{"formula": "Y4AlGa3O12", "sg": "No. 2", "xc": "HLE16", "remark": "doubtful", "hole effective mass (harmonic mean over directions) [m_0]": 1.402}
{"formula": "PdAuSnSb(11-20) surface", "sg": "No. 156", "case": "8.4 Å film", "xc": "LDA", "work function φ [eV]": 4.83}
{"formula": "CaMnFeSi2", "sg": "I-4m2", "case": "Al substituting for Fe, 1 in 5", "xc": "r2SCAN", "substitution energy E_sub [eV]": -0.22}
{"formula": "InGa2AlS6", "sg": "No. 15", "xc": "SCAN+rVV10", "remark": "doubtful: it includes the strain energy of another functional's geometry", "formation enthalpy [eV per atom]": -0.90}
{"formula": "hcp Au(11-20) surface", "case": "5.7 Å film", "xc": "PBEsol", "work function φ [eV]": 5.18, "lab value": "Au (phase not stated): work function = 5.1 eV (measured in UHV)"}
{"formula": "In5Ga3Se5S3", "sg": "No. 156", "case": "substitutional Sb impurity at the S site (SbS) (site 1 of 3), 1 in 9", "xc": "SevenNet-l3i5+D3(BJ) (machine-learned potential)", "substitution energy E_sub [eV]": 1.32}
{"formula": "Pb4S3Se", "sg": "No. 10", "case": "neutral antisite Se on the S sublattice (SeS) (site 2 of 3), 32-atom cell, from the pure elements", "xc": "rVV10", "ΔE_f [eV]": 0.24}
{"formula": "Ti3Cu", "sg": "P4/mmm", "case": "(110) surface, 6.1 Å film", "xc": "LDA", "mean density of states in a window of roughly ±0.2 eV centred on E_F [states/eV per atom]": 1.793}
{"formula": "Cu3Au-type MnNi3", "case": "substitutional Au impurity at the Mn site (AuMn), 1 in 8", "xc": "PBEsol", "substitution energy E_sub [eV]": 1.04}
{"formula": "Ta3S5", "sg": "P1", "case": "Cl substituting for S (site 10 of 10), 10% Cl", "xc": "r2SCAN+D3(BJ)-ATM", "total spin magnetic moment of the cell [Bohr magnetons]": 1, "largest on-site spin moment [Bohr magnetons]": 0.547}
{"formula": "Ga4N3P(11-20) surface", "sg": "No. 160", "case": "8.3 Å film", "xc": "PBEsol", "conduction band minimum below the vacuum level [eV]": 4.42}
{"formula": "SrSn2Se3", "sg": "No. 164", "case": "substitutional Cl impurity at the Se site (ClSe) (next to 6 Sn), 1 in 12", "xc": "r2SCAN", "substitution energy E_sub [eV]": 0.35}
{"formula": "Mg2Pb3S3Se2(11-20) surface", "sg": "No. 166", "case": "4.0 Å film", "xc": "r2SCAN", "E_vac − E_VBM [eV]": 5.51}
{"formula": "NaSbSeS", "sg": "P2/m", "xc": "HSE06", "formation enthalpy [eV per atom]": -0.65}
{"formula": "BiSO3F(010) surface", "sg": "No. 11", "case": "3.5 Å film", "xc": "LDA", "remark": "doubtful: it includes the strain energy of another functional's geometry", "surface energy σ [J/m²]": 0.53}
{"formula": "Tl2MnCl2Br4(101) surface", "sg": "No. 139", "case": "17.1 Å film", "xc": "PBEsol", "surface energy σ [J/m²]": 0.06}
{"formula": "YPt5As", "sg": "No. 123", "xc": "rev-vdW-DF2", "mean density of states in a window of roughly ±0.4 eV centred on E_F [states/eV per atom]": 0.270}
{"formula": "BaSr3S4(110) surface", "sg": "No. 123", "case": "6.1 Å film", "xc": "r2SCAN", "E_vac − E_VBM [eV]": 4.45}
{"formula": "CsK2Br3", "sg": "Immm", "case": "(010) surface, 13.7 Å film", "xc": "HISS", "E_vac − E_VBM [eV]": 7.02}
{"formula": "La2H5", "sg": "No. 141", "xc": "r2SCAN", "mean density of states in a window of roughly ±0.4 eV centred on E_F [states/eV per atom]": 0.169}
{"formula": "Sc4Ga2Ge3O15", "sg": "Cc", "xc": "r2SCAN", "theoretical density [g/cm^3]": 4.432, "⟨d_NN⟩ [angstrom]": 1.850, "cell parameter a [angstrom]": 10.78, "unit cell dimension b [angstrom]": 10.26, "lattice constant c [angstrom]": 10.55, "β angle of the conventional unit cell [°]": 93.22}
{"formula": "Ru3Rh", "sg": "No. 194", "case": "substitutional Mn impurity at the Ru site (MnRu), 1 in 18", "xc": "r2SCAN+rVV10", "mean density of states in a window of roughly ±0.4 eV centred on E_F [states/eV per atom]": 0.869, "spin polarisation of the electronic states near the Fermi level [%]": 3.93, "total spin magnetic moment of the cell [Bohr magnetons]": 2.492, "largest on-site spin moment [Bohr magnetons]": 3.444}
{"formula": "K2NaZnF6", "sg": "#87", "case": "K-site Rb, 1-in-6 replacement", "xc": "r2SCAN", "remark": "doubtful", "mean density of states in a window of roughly ±0.4 eV centred on E_F [states/eV per atom]": 0.531}
{"formula": "Sc6SiSe5", "sg": "C2/m", "xc": "SevenNet-l3i5 (machine-learned potential)", "frequency of the lowest Γ-point optical mode (negative values denote imaginary frequencies) [cm^-1]": 84.94}
{"formula": "TaNb2Ge2", "sg": "P4/mbm", "xc": "PET-OMAD-S (machine-learned potential)", "arithmetic mean of the Voigt and Reuss shear moduli [GPa]": 84.89, "modulus of elasticity (Hill average) [GPa]": 219.7, "elastic stiffness c11 [GPa]": 279.3, "elastic stiffness c12 [GPa]": 150.1, "elastic stiffness c13 [GPa]": 126.7, "elastic stiffness c33 [GPa]": 242.2}
{"formula": "NaBrF2", "sg": "P63/mmc", "case": "I substituting for Br, 1 in 8", "xc": "HSE06", "calculated max. energy gap near E_F [eV]": 2.429, "calculated E_gap (HOMO-LUMO) [eV]": 2.429}
{"formula": "CV2", "sg": "No. 164", "case": "substitutional Br impurity at the C site (Br_C), 1 in 9", "xc": "r2SCAN", "mean density of states in a window of roughly ±0.4 eV centred on E_F [states/eV per atom]": 0.646}
{"formula": "TaCo2", "sg": "No. 227", "case": "substitutional Mo impurity at the Ta site (MoTa), 1 in 8", "xc": "HSE12", "remark": "doubtful: the cells may be in different spin or electronic states, so their differences needn't come from the stated change", "mean density of states in a window of roughly ±0.4 eV centred on E_F [states/eV per atom]": 0.385, "spin polarisation of the electronic states near the Fermi level [%]": 31.15, "total spin magnetic moment of the cell [Bohr magnetons]": 34.81, "largest on-site spin moment [Bohr magnetons]": 2.222}
{"formula": "Cs2NaScH6", "case": "(110) film, about 9 Å thick", "xc": "HSE06", "calculated min. direct gap [eV]": 4.009}
{"formula": "Lu2Si2O7(010) surface", "sg": "No. 14", "case": "5.3 Å film", "xc": "r2SCAN+rVV10", "conduction band minimum below the vacuum level [eV]": 2.69}
{"formula": "Nb5Mn4Ru", "sg": "No. 123", "xc": "PBEsol", "mean density of states in a window of roughly ±0.2 eV centred on E_F [states/eV per atom]": 0.521, "arithmetic mean of the Voigt and Reuss shear moduli [GPa]": 90.19, "modulus of elasticity (Hill average) [GPa]": 240.9, "elastic stiffness c11 [GPa]": 430.4, "elastic stiffness c12 [GPa]": 144.6, "elastic stiffness c13 [GPa]": 155.5}
{"formula": "YSc2GaN", "sg": "No. 123", "case": "neutral O interstitial defect (O_i), 30-atom cell, from the pure elements", "xc": "rMS-RPBEl", "remark": "doubtful: it includes the strain energy of another functional's geometry", "ΔE_f [eV]": -3.66}